First-principles data

Be₂Si₂AsP₃ (C2, #5) by r2SCAN + spin-orbit coupling -> undoped Seebeck coefficient (best conducting, 600 K) -173 μV/K, undoped Seebeck coefficient (second, 600 K) 119 μV/K, undoped Seebeck coefficient (third, 600 K) 89 μV/K